- WC-type NNb (space group P-6m2): PBE+rVV10L electronic DOS in a window of about ±0.2 eV centered on the Fermi energy 0.116 states/eV per atom
- Pt, (111) film, about 14 Å thick, with Cu for the outermost Pt: GGA-PBEsol electronic DOS in a window of about ±0.2 eV centered on the Fermi energy 1.163 states/eV per atom
- CaSb2, (010)-oriented slab, slab thickness of about 9 Å: GGA-PBEsol (remark: doubtful) electronic DOS in a window of about ±0.2 eV centered on the Fermi energy 0.490 states/eV per atom
- orthorhombic GeNi2Si (space group Pmc21): GGA-PBE electronic DOS in a window of about ±0.2 eV centered on the Fermi energy 0.259 states/eV per atom
- rhombohedral H4HfTi(11-20) (space group R-3m), d_slab = 9.9 Å: GGA-PBE electronic DOS in a window of about ±0.2 eV centered on the Fermi energy 0.468 states/eV per atom
- monoclinic CdIn2 (space group C2/m): GGA-PBEsol (remark: doubtful) electronic DOS in a window of about ±0.2 eV centered on the Fermi energy 0.479 states/eV per atom, ⟨v_F⟩ 11.27 10⁵ m/s
- monoclinic AgAuPt2(010) (space group C2/m), d_slab = 7.0 Å: GGA-PBEsol electronic DOS in a window of about ±0.2 eV centered on the Fermi energy 0.812 states/eV per atom
- tetragonal GeIrRuSi(110) (space group P4mm), d_slab = 6.2 Å: AM05 electronic DOS in a window of about ±0.2 eV centered on the Fermi energy 0.611 states/eV per atom